DFT results

grossular garnet Ca3Al2Si3O12; r2SCAN; theoretical density 3.60 g/cm3; energy relative to competing phases -28 meV atom⁻¹; atomisation energy per atom 6.39 eV per atom [observed: density 3.59 g/cm³ (grossularite)]
ZnPd2SiO5 [P2221]; r2SCAN; theoretical density 5.80 g/cm3; energy relative to competing phases 63 meV atom⁻¹; atomisation energy per atom 4.75 eV per atom; D(EF) 0.08 per eV per atom
rutile hafnium dioxide, spin polarisation off; r2SCAN+rVV10; theoretical density 9.34 g/cm3; atomisation energy per atom 7.94 eV per atom [observed: HfO2 (phase not stated): density 10.2 g/cm³, cohesive energy 7.815 eV per atom (heats of formation)]
Ba2V2Se5 [P-1]; r2SCAN; theoretical density 4.81 g/cm3; energy relative to competing phases 122 meV atom⁻¹; atomisation energy per atom 4.39 eV per atom